CdMgSi (space group I-4m2) by r²SCAN -> density of states within about 0.2 eV of the Fermi energy 0.448 states/eV per atom, average electron speed at the Fermi level 7.044 10⁵ m/s